First-principles data

crystal; space group; case; functional; calculated minimum vertical band gap [eV]
ordered HgIn0.5Al0.5I2; P1; (001) in-plane biaxial strain of +1.5%; N12-SX; 2.299
LaLu3N2Se2F2; Cm; +1% biaxial strain in the (010) plane; DD-r2SCANH+SOC; 3.163
ordered K0.5Na0.5O3At; R3; -; LAK; 2.214
BiTaLu2O8; C2; -; HSE06; 3.102